{"formula": "tetragonal Cs2PbClF3", "sg": "I4mm", "xc": "PBEsol", "piezoelectric coefficient e33 along the direction of its maximum [C/m²]": 0.34}